Computed values

| Formula | Space group | Functional | Remark | Result |
|---|---|---|---|---|
| As₂S₃ in bilayer form | - | r2SCAN+rVV10 | this method failed a lab check: work of separation | work of separation 0.264 J/m² |
| film of tetragonal potassium tetrachloroplatinate (001) on hafnium oxide (001) (Pbca) | - | r2SCAN+rVV10 | - | work of separation 0.226 J/m²; shortest distance across 2.70 Å; interface dipole -0.495 eV |
| CsCl-type MgPd (211) | - | DFT (r2SCAN) | - | surface energy 1.37 J/m² |
| film of hexagonal Ta₂AlC(0001) on hexagonal aluminum nitride (11-20), lattice match 3 | - | r2SCAN+rVV10 | this method failed a lab check: work of separation | work of separation 2.79 J/m² |
| Bi₂Cd₂O₇ | Fd-3m | DFT (r2SCAN) | - | magnetic moment 0.00 μB per atom |
| film of bct indium(001) on cubic rubidium hexachloroplatinate (100), lattice match 3 | - | r2SCAN+rVV10 | - | shortest distance across 3.06 Å; interface dipole -0.00834 eV |
| SrLa₅Al₅MoO₁₈ | P4mm | DFT (r2SCAN) | - | largest atomic moment 0.76 μB; magnetisation 0.00 T; size of the spin polarisation at Fermi level 0.00 %; lead of parallel spins over the best other order -115 meV per magnetic atom |
| Lu₂Nb₄Ga₃C₃ (010) | Cmcm | DFT (r2SCAN) | - | surface energy 1.88 J/m² |